Computed values

Mg₃TeSe₂ (Imm2)
functional: hybrid DFT (HSE06)
theoretical band-gap energy: 2.95 eV